Computed values

| Crystal | Case | Theory | Mean Bader charge on In atoms [e] | Mean Bader charge on Zn atoms [e] | Mean Bader charge on O atoms [e] |
|---|---|---|---|---|---|
| zinc-blende-type ZnO alloyed with In, with cation-site fractions of 8.33% In and 4.17% compensating vacancies | stress-free, Zn42In4O48 SQS supercell, one configuration | r2SCAN+rVV10 | 1.87 | 1.28 | -1.28 |